formula; symmetry; system; method; remark; result
the aqueous cleavage of the Ti-O bond of Ti(OH)3-OTi(OH)3 (a cluster model of TiO2) by HF2⁻; -; 4 further explicit waters, etchant at 1 mol/L, a path on which the metal first binds the new group; ωB97M-V/C-PCM//B3LYP-D4; "this method missed its lab check; includes the metal's uptake of water; the metal may hold too few waters; forms with a further bridge, which can be much lower, were left out"; G_rel of the product complex (25 °C, reference: infinitely separated reactants) -29.5 kJ mol⁻¹
AlN; -; defect pair of Zr incorporated on the Al sublattice and Ti incorporated on the Al sublattice, charge 0, spin 1, about Cs symmetry, nucleus: Al with 4 N at 1.83 to 1.90 Å, 3.23 Å from the atom with the most spin, mean of 2 alike; r2SCAN on HSE06 geometries; the ground state is unsure; "²⁷Al quadrupolar coupling constant 3.41 MHz; integrated spin magnetization in the atom's Voronoi volume 0.014 electrons"
amorphous InGaO_x (In/Ga = 3/1); -; "In atom (with a share of the trapped electrons; neighbours O at 2.12, 2.18, 2.19, 2.22 and 2.29 Å; nearest metal In at 3.07 Å; 2.4 Å from the defect) at an O vacancy (charge 0; the missing O was bonded to 4 In; nearest metals In at 1.7 Å, In at 2.2 Å, In at 2.4 Å, In at 2.8 Å and In at 3.3 Å)"; DFT (r2SCAN); "a learned potential made the glass; it may ionize in a larger cell"; s-electron gain inside the atomic sphere vs. the same atom with no defect 0.05
amorphous indium gallium zinc oxide with an atomic ratio of In:Ga:Zn = 1:1:4; -; "Zn atom (bonded to 4 O; 3.18 Å from the defect) at an O vacancy holding one H (charge -1; as H on metal; the missing O was bonded to 1 Ga and 2 Zn; nearest metals Zn at 1.4 Å, Ga at 1.8 Å, Zn at 2.0 Å, Zn at 3.4 Å and In at 3.6 Å)"; LAK on r2SCAN geometries; "such values missed their lab check; a learned potential made the glass; it may ionize in a larger cell; metals trap two of the electrons, and in HSE06 such forms are almost never as stable as charge +1"; ⁶⁷Zn quadrupolar coupling constant C_Q -12.8 MHz
α-cristobalite SiO₂(101) slab bearing 4.9 single silanols (≡Si-OH) per square nanometer of surface; -; "band of the Mo-O stretch of O bonded to Mo and Si (mixed with the Si-O stretch of O bonded to Mo and Si; one mode per cell) at the reacting site before the step O-MoCl4* + N2H4 → O-MoCl3(NHNH2)* + HCl (earlier: MoCl5 binds at O-H and loses Cl as HCl), 1.6 nm² cell"; r2SCAN+rVV10; such values missed their lab check in r2SCAN+rVV10; harmonic wavenumber 958 cm-1
HfSiO4; I41/amd; Ag on Hf's site; DD-RSH-CAM; -; "Ag–O nearest-neighbour bond length for charge +1 2.10 Å; Ag off-site displacement, q = +1 0.34 Å; Ag–O nearest-neighbour bond length for charge -1 2.12 Å; Ag off-site displacement, q = -1 0.32 Å; Ag–O nearest-neighbour bond length for charge -2 2.18 Å; Ag off-site displacement, q = -2 0.00 Å"
wurtzite ZnO; P63mc; Cu on Zn's site next to Na on Zn's site, in its lowest form at each charge; DFT (r2SCAN); not checked against measurements; "acceptor ionization energy (0/1-) 0.46 eV; ∂(ε(0/-1) − E_VBM)/∂P -1 meV/GPa; d[E_C − ε(0/-1)]/dP 11 meV/GPa"
MoP; P6̄m2, hexagonal; interstitial C diffusion, in the fastest direction, within the (001) plane, under 1 bar each of CH4 and H2, as if the solution stayed dilute and no compound formed; RPBE + harmonic transition-state theory on rescaled r2SCAN geometries and vibrations; not checked against measurements; "log10 permeability in atoms/(m·s) at 100 °C -51.4; log10 permeability in atoms/(m·s) at 400 °C -16.2; log10 permeability in atoms/(m·s) at 800 °C 0.3"
bare Ni(111); -; ordered monolayer of the alkyne C8H6 (R-C≡CH → RCC* + ½ H2, R = phenyl); optB88-vdW on rev-vdW-DF2 geometries; "not checked against measurements; a small difference, which magnifies errors"; "grafting energy per additional molecule between grafting densities of 3.21 and 3.85 nm⁻² (negative = favourable) -2.4 eV; grafting energy per additional molecule between grafting densities of 3.85 and 4.81 nm⁻² (negative = favourable) -1.9 eV"
HF-dosed clean amorphous HfO₂, 0.8 HF/nm²; -; recoil ejection of HfF from the surface, kick along the outward normal to the group HfF as a whole, which has 5 Hf-O bonds to the surface and whose Hf lies 2.00 Å below the highest atom, 1.19 nm² cell at 0 K, one trajectory after a recoil of 27.29 eV, the departing fragment being the kicked atoms with any ligands that hung on them, less any that have broken away; r2SCAN molecular dynamics; a learned potential made the glass; "kinetic energy of the leaving fragment in the normal direction, t = 91.3 fs 7.13 eV; kinetic energy of the leaving fragment in the normal direction, t = 110.8 fs 7.85 eV; kinetic energy of the leaving fragment in the normal direction, t = 128.8 fs 6.36 eV; kinetic energy of the leaving fragment in the normal direction, t = 149.8 fs 5.83 eV; kinetic energy of the leaving fragment in the normal direction, t = 170.8 fs 4.94 eV; kinetic energy of the leaving fragment in the normal direction, t = 194.8 fs 3.81 eV"
t-phase Hf₀.₅Zr₀.₅O₂ (space group P42/nmc) with 6.25 cation% Sc and 6.25 cation% P; -; stress-free, one quasi-random Hf14Zr14Sc2P2O64 cell; DFT (r2SCAN); "not checked against measurements; the tetragonal cell is distorted, and is tetragonal only on average"; calculated energy gap (counting any defect levels) 4.65 eV
ZrO₂(1̄11) (monoclinic, fluorinated surface, 18.0 F/nm²); -; ligand transfer F* + CCl4 → Cl* + CFCl3, which hands Cl to a top Zr atom (originally bonded to 5 F and 3 O), 1.33 nm² cell; r2SCAN+rVV10; "the starting site has a lower form; the surface is metastable, as it has a lower form"; zero-point correction to the adsorption energy before reaction 0.02 eV
N diffusion along the coincidence interface of Cu(111) with Ta-terminated trigonal Ta2N(0001); -; matched at 13:9 surface cells, rotated by 13.9°, Ta2N strained by -1.2% and -1.2%; DFT-PBEsol; "the same calculation in r2SCAN missed its lab check; an idealized interface; some host atoms leave their sites in the lowest form; may depend on the cell's width"; "total activation energy for diffusion along [1̄01] 1.25 eV; total activation energy for diffusion along [12̄1] 1.25 eV; activation energy in the easiest direction minus the bulk value 0.17 eV; Q_gb,min − Q_bulk + E_seg -2.40 eV"
TiN(111) where the next N layer is entirely NH; -; "reaction N-TiCl3* + N2H4 → N-TiCl2(NHNH2)* + HCl (co-reactant's ligand exchange; following N-H* + TiCl4 → N-TiCl3* + HCl; the grafted Ti is bonded to one N and two NH of the surface), 0.93 nm² cell"; transition-state theory on r2SCAN+rVV10; "this method missed its lab check on barriers; the products lie above the transition state"; "log10 of the reaction rate per free site in s⁻¹ from the gas at 1 Torr and 200 °C -3.6; log10 of the reaction rate per free site in s⁻¹ from the gas at 1 Torr and 300 °C -2.5; log10 of the reaction rate per free site in s⁻¹ from the gas at 1 Torr and 400 °C -1.8; lg(k/s⁻¹), adsorbed state → TS, at 100 °C -6.7; lg(k/s⁻¹), adsorbed state → TS, at 200 °C -2.5; lg(k/s⁻¹), adsorbed state → TS, at 300 °C 0.2"
amorphous Al2O3 on amorphous In3GaZn2O8; -; "Al atom (bonded to 4 O at 1.72 to 1.87 Å; 2.0 Å from the defect's centre; 0.8 Å into the amorphous Al2O3 from the interface) at an O vacancy (charge +2; 0.6 Å into the amorphous In3GaZn2O8 from the interface) in a stack"; hybrid DFT (HSE06); "one small model of the interface; includes a wider rearrangement of the stack; atoms move off their sites"; ground-state intrinsic atomic orbital (IAO) charge on the aluminum atom 1.36 e
MoSi₂; I4/mmm, tetragonal; interstitial Cl diffusion, on the way Cl takes a site of Si and pushes that atom out; RPBE on rescaled r2SCAN geometries; not checked against measurements; "migration energy E_m within the (001) plane excluding ZPE 1.30 eV; E_m in the (001) plane (incl. r2SCAN ZPE) 1.27 eV"